- BaCuGe₃ (Fmm2): r2SCAN meta-GGA density of states within about 0.4 eV of the Fermi level 0.230 states/eV per atom, shear modulus (Hill average) 40.94 GPa, Young's modulus (Hill average) 101.8 GPa, Poisson's ratio (Hill average) 0.243, longitudinal speed of sound in a polycrystal 4.289 km/s, transverse speed of sound in a polycrystal 2.498 km/s
- IrNi3Se8, neutral Se vacancy (next to 3 Ni) in a sheet, 36-atom cell: r2SCAN meta-GGA (remark: doubtful) work function 5.49 eV
- Y₂Fe₃Al (R3̄m): PBEsol+DMFT largest lasting moment of a d shell in the paramagnet 1.625 μB, largest instantaneous moment of a d shell 2.305 μB
- EuCrO4 (I41/amd), (100) surface, 7.3 Å film: SOGGA (remark: doubtful: it includes the strain energy of another functional's geometry) surface energy 0.40 J/m²
- Ag2HgSI2 (Cmc21): GW (G0W0 from HSE06) calculated band gap 2.86 eV
- ruthenium monoboride (RuB) (Immm): r2SCAN meta-GGA volume 10.3 Å³ per atom
- KNaEuNbO5 (P4/nmm), Ru substituting for Nb, 1 in 4: HSE06 hybrid DFT largest spin moment on one atom 5.925 μB
- Ag7Cu2 (C2/m), neutral Ag vacancy (site 4 of 4), 27-atom cell, Cu-rich: GGA-PBEsol formation energy 1.17 eV
- Sc₃As₂Se (C2/m), Sn atom occupying an As lattice site (SnAs), site fraction 1/10: r2SCAN meta-GGA substitution energy 2.31 eV
- Y₂PdAg(110) surface (P4/mmm), 19.8 Å thick film: HISS (remark: doubtful: it includes the strain energy of another functional's geometry) surface energy 1.02 J/m²
- Ti₂Mo₅ (R3̄m): HSE06 hybrid DFT density of states within about 0.2 eV of the Fermi level 0.638 states/eV per atom
- Hf₄ZrSe₁₀ (C2/m), freestanding sheet, 1 ML: rVV10 cleavage energy 0.38 J/m²
- AuGa, (10-10) film, about 10 Å thick: vdW-DF-cx density of states within about 0.2 eV of the Fermi level 0.423 states/eV per atom
- Pb₃SSeTe(110) surface (P2₁/m), 7.7 Å thick film: HSE06 hybrid DFT calculated band gap 1.79 eV
- Ru₃CoRh₂Al₆ (Cmmm): SG4 density of states within about 0.4 eV of the Fermi level 0.496 states/eV per atom
- NaO (P42/mnm): HSE06 hybrid DFT calculated band gap 3.99 eV
- SnZn₂HgS₄ (P4̄2m): HSE06 hybrid DFT calculated band gap 0.62 eV
- Sn₃Si₄Ge₇ (R3), neutral missing Si atom (VSi) (site 1 of 2), relative to the pure elements, supercell of 28 atoms: GGA-PBEsol formation energy 2.36 eV
- Y₂Zr₂N₃(001) surface (C2/m), 16.6 Å thick film: GAM (remark: doubtful: it includes the strain energy of another functional's geometry) surface energy 1.68 J/m²
- WMo₂S₃Te₃ (Cm): PET-OMat-S+D3(BJ) (machine-learned potential) volume 20.4 Å³ per atom
- Zn2HfGeO6 (R3): GGA-PBEsol static dielectric constant 17.9
- In4Al3As7 (Imm2), S substituting for As (next to 3 Al and 1 In), 1 in 14: GGA-PBEsol substitution energy 0.01 eV
- La₄Ag₃Au (Pm): r2SCAN meta-GGA density 7.887 g/cm³, mean distance to the nearest neighbour 3.094 Å, lattice constant a 5.966 Å, lattice constant b 4.938 Å, lattice constant c 7.692 Å, β of the conventional cell 90.15 °
- Y₄InSe₃ (I4/mmm): GGA-PBEsol lowest optical phonon at the zone centre (negative if imaginary) 71.47 cm⁻¹
- CaMgP(100) surface (I4/mmm), 8.2 Å thick film: r2SCAN meta-GGA electron affinity 3.05 eV
- MgCuZn2Se4 (I-42m), (100) surface, 8.4 Å film: r²SCAN+D3(BJ) (remark: doubtful: it includes the strain energy of another functional's geometry) surface energy 1.06 J/m²
- TiAl₈(001) surface (I4/mmm), 3.9 Å thick film: r2SCAN meta-GGA surface energy 1.35 J/m²
- Sn₂GeSi (I2₁2₁2₁), P atom occupying a Sn lattice site (PSn) (next to 2 Ge and 2 Sn), site fraction 1/16: r2SCAN meta-GGA lattice constant a 6.054 Å, lattice constant b 6.060 Å, lattice constant c 11.93 Å, mean distance from the doped site to its 4 nearest neighbours 2.575 Å, change in volume per atom -1.420 %
- Cu2CdSiS2Te2 (Fmm2): GGA-PBEsol transverse speed of sound in a polycrystal 2.119 km/s, elastic Debye temperature 250.1 K
- KLi₂F₃ (I4/mmm), neutral missing F atom (VF) (4-fold site), relative to the pure elements, supercell of 54 atoms: mBEEF (remark: doubtful: it includes the strain energy of another functional's geometry) formation energy 7.23 eV
- In₇GaP₄As₄ (Pmm2), neutral interstitial O (Oᵢ), relative to the pure elements, supercell of 32 atoms: DFT-LDA (remark: doubtful: it includes the strain energy of another functional's geometry) formation energy -1.77 eV
- PtAuAgZn (P4mm): r2SCAN meta-GGA lattice constant a 2.891 Å, lattice constant c 7.563 Å